Calculated properties

At the r2SCAN level, LiNpAsO (P4/nmm) shows a magnetization of 0.53 T and a spin polarization of the density of states at the Fermi level of 47 %.
According to r2SCAN+U, La2CoCrO6 (R-3) has a magnetization of 0.31 T.
At the r2SCAN level, Fr2AmO3 (Cmc21) shows a magnetization of 0.39 T.
At the r2SCAN level, La5Sc4Ga4 (I4/m) shows a magnetization of 0.19 T and a spin polarization of the density of states at the Fermi level of 46 %.
According to r2SCAN+U, AgMgCrCl6 (P-31c) has a magnetization of 0.17 T.
According to r2SCAN, NiPt5 (P-62m) has a magnetization of 0.38 T and a spin polarization of the density of states at the Fermi level of -47 %.
According to r2SCAN, Pd6Pt2Au3 (P-1) has a magnetization of 0.15 T and a spin polarization of the density of states at the Fermi level of -47 %.
According to r2SCAN, RbNa2Pu2O7 (Cmcm) has a magnetization of 0.32 T.